With DFT (PBEsol), we obtain for Ag₂SiTe₃ (space group P2₁/c) a Voigt–Reuss–Hill shear modulus of 13.03 GPa, an E_VRH of 34.59 GPa, a ν (Hill average) of 0.327, a longitudinal acoustic velocity (polycrystalline average) of 2.855 km/s and an isotropic aggregate VS of 1.448 km/s.
With HISS+SOC, we obtain for MgSnBr6 (space group R-3) (+3% biaxial strain in the (0001) plane) a calculated smallest valence-to-conduction band gap at the same k-point of 2.676 eV, a ΔE vs. the undeformed cell of 4.961 meV atom⁻¹ and an average in-plane stress (σxx + σyy)/2 (tensile > 0) of 0.852 GPa.
With DFT (PBEsol), we obtain for Li₂LuAlO₄ (lithium lutetium aluminum oxide) (space group I4̄2m) an E_form of -2.8 eV/atom.
With DFT (PBEsol), we obtain for CoIrSi₄ (cobalt iridium silicide) (space group R3̄m) an elastic stiffness c33 of 258.9 GPa, an elastic stiffness c44 of 55.46 GPa, a direction-averaged ωp of 5.707 eV, a bare in-plane plasma frequency ωp,ab of 6.303 eV, a ħω_p,c of 4.272 eV and a ρ × λ (directional average) of 11.29 10⁻¹⁶ Ω m².
With HSE06 hybrid DFT, we obtain for TaNb₅N₆ (tantalum niobium nitride) (space group R32) (remark: doubtful: it includes the strain energy of another functional's geometry) an E_form of -1.3 eV/atom.
Calculations on HfTaNbC₃ (hafnium tantalum niobium carbide) (space group P3m1) (-1.2% (112̄0) biaxial strain) with DFT (PBEsol) yield a DOS near EF (about ±0.2 eV) of 0.285 states/eV per atom, a direction-averaged ωp of 5.802 eV, a ρ × λ (directional average) of 10.94 10⁻¹⁶ Ω m², a ΔE vs. the undeformed cell of 6.524 meV atom⁻¹ and an average in-plane stress (σxx + σyy)/2 (tensile > 0) of -8.006 GPa.
With r2SCAN+SOC, we obtain for In₅PSb₄ (space group R3m) (+3% (0001) biaxial strain) a calculated energy band gap of 0.0 eV.
Calculations on InCdPS (space group R3m) (+2.4% [0001] uniaxial strain) with DFT (PBEsol) yield an atomic volume of 25 A^3/atom.
With HSE06 hybrid DFT, we obtain for Zn₂PbO₄ (zinc lead oxide) (space group Fd3̄m) a softest optical mode frequency at q = 0 (negative if unstable) of 102.7 1/cm.
With r2SCAN meta-GGA, we obtain for hexagonal ZnTe (space group P6₃mc) (sheared by +2.4% between the [112̄0] and [0001] axes) a ΔE vs. the undeformed cell of 1.073 meV atom⁻¹ and a τ of 0.503 GPa.
With r2SCAN+D3(BJ), we obtain for ScInB₂N₄ (space group I4̄2m) an E_form of -0.6 eV/atom.
Calculations on SrPd₂Al intermetallic (space group Pmmn) with DFT (PBEsol) yield a softest optical mode frequency at q = 0 (negative if unstable) of 70.29 1/cm, an electron-phonon coupling parameter of 0.191 and an electron mean free path at 300 K of 17.12 nm.